Simulation summary

formula & case & theory & Si-H distance at the transition state (a bond that the reaction forms) [Å] \\
\hline
(101) surface of α-cristobalite SiO$_2$ with a single-silanol density of 4.9 nm⁻² & etch step H(g) → H (on the site's own Si), with the surface's Si-C parted (the first reaction of H• near the Si-O back bond of (*CH2)2(*O)SiF; CH2 in place of two of the site's O neighbours), simulation cell of 1.63 nm² & r2SCAN+rVV10 & 1.66 \\